r²SCAN predicts that Co substituting for Si at the (110) twin boundary in MnP-type NiSi (substituting for Si 3.3 Å from the boundary plane, one solute atom per 0.68 nm²) (remark: not checked against measurements) has an energy of the segregated solute minus that of the solute on a substitutional site in bulk NiSi of -0.11 eV.
r2SCAN+rVV10 predicts that a free-standing ZrO2 slab (parent phase: polar orthorhombic Pca21, orientation: (011), cation layers: 8) (c as the polar axis, uptake of 2 H2O per surface plus transfer of 1 H⁺ from the positive to the negative surface, cell area 38 Å²) (remark: the same calculation in HSE06 missed its lab check; sensitive to the arrangement of H; the k-mesh can miss a band edge) has a depth of the bulk valence band maximum below the vacuum level of the positive polar face of 7.31 eV and an ionization energy from the bulk VBM at the negative polar surface of 6.18 eV.
scalar-relativistic MP2 gives an isolated pair of neutral O and V atoms (lowest electronic state found, head-on collision, by centre-of-mass energy) (remark: not checked against measurements) a distance of closest approach at 1000 eV of 0.3651 Å and a distance of closest approach at 3000 eV of 0.2258 Å.
ωB97M-V//ωB97X-D3(BJ) gives gaseous HfCl(OMe)2 (name: chlorodimethoxohafnium) a positive-ion energy change on relaxing from the neutral's geometry of -0.27 eV and an anion energy change on optimisation from the neutral molecule's geometry of -0.02 eV.
r²SCAN gives an In atom (bonded to 6 O; 3.59 Å from the defect) at an O vacancy (charge +2; the missing O was bonded to 1 In, 1 Ga and 2 Zn; nearest metals Zn at 1.6 Å, In at 2.3 Å, Zn at 2.3 Å, Ga at 2.7 Å and In at 3.4 Å) in a-InGaZnO4 model prepared by cooling at 270 K/ps (remark: such values missed their lab check, which had only other elements; a learned potential made the glass) a ¹¹⁵In nuclear quadrupole coupling constant (C_Q) of 165 MHz and an electric-field-gradient (EFG) asymmetry η of 0.82.
CCSD(T)//ωB97X-D3(BJ) gives the gas-phase dissociation CH2Ph → Ph + CH2 (parent molecule: benzyl radical) (remark: not checked against measurements) a bond dissociation energy at 0 K of 5.23 eV.
rev-vdW-DF2 gives pseudomorphic Ir on single-layer WS2 (remark: the same calculation in r2SCAN+rVV10 missed its lab check on wetting) an energy cost per film atom of growing monolayer 1 from strain-free bulk metal (negative when wetting is favoured) of 2.95 eV, an energy cost per atom of growing monolayer 2 from strain-free bulk metal of 0.67 eV, an energy cost per atom of growing monolayer 3 from strain-free bulk metal of 0.67 eV, a Δγ = (EML/sub − E_sub − N E_bulk)/A of 5.43 J m⁻² and a binding energy per atom of the first monolayer relative to free atoms (positive = bound) of 4.75 eV.
transition-state theory on ωB97M-V//r2SCAN+rVV10 gives the reaction Hf(NMe2)4 → HfC8H24N4(H)* (in which the surface's O-H bond parts, with what it took from the surface in brackets; Hf(NMe2)4 = tetrakis(dimethylamido)hafnium) at a full inhibitor layer of ethanol (bound by EtOH + OH* → C2H5O* + H2O; 5.9 per nm²) on a-HfO2 (6.7 OH/nm²) (supercell area 1.19 nm², p_gas = 10 Pa) (remark: not checked against measurements; a product has no bond to the surface, and might desorb; one patch of a glass that a learned potential made; the product can fall back, so it assumes a further step that takes 1 s; with estimated vibrations) a lg(r_net / s⁻¹) per site, competing pathways excluded, T = 150 °C of -31.3, a lg(r_net / s⁻¹) per site, competing pathways excluded, T = 250 °C of -29.3 and a lg(r_net / s⁻¹) per site, competing pathways excluded, T = 350 °C of -27.9.